1. GdO (R3m, no. 160): hybrid DFT (HSE06) magnetic moment per atom 0.0 μB/atom
2. ordered Hf0.25Zr0.75O2 (P-4m2, no. 115), -0.8% isotropic strain within the (001) plane: PW91 direction-averaged hole mass m_h (harmonic mean) 1.232 m₀, strain energy per atom 2.494 meV/atom, average in-plane normal stress (+ tensile, − compressive) -4.399 GPa
3. InC6 (P6/mmm, no. 191): DFT (r2SCAN) (remark: doubtful: it includes the strain energy of another functional's geometry) ΔH_f 0.1 eV atom⁻¹
4. kyawthuite (BiSbO4) (C2/c, no. 15), applied [010]–[001] shear of +2.4%: PBEsol+D3(BJ) (remark: doubtful) direction-averaged hole mass m_h (harmonic mean) 2.019 m₀
5. HgNi4Ge (P-6m2, no. 187): DFT (PBEsol) ΔH_f 0.0 eV atom⁻¹
6. ordered InSe0.75S0.25 (P3m1, no. 156): PBE+D3(BJ) electron effective mass 0.08 m₀
7. Ga2AlYN4 (R3m, no. 160): DFT (PBEsol) mass density 6.244 g cm⁻³, average distance from each atom to its closest neighbor 2.146 Å, a-axis length 3.095 Å, c lattice constant 29.94 Å, mean bond length between the Al site and its 6 nearest neighbours 2.109 Å
8. NiPtCoFe (Pmmm, no. 47), -1.6% isotropic strain within the (010) plane: PET-OMat-S (machine-learned potential) volume 12 Å^3/atom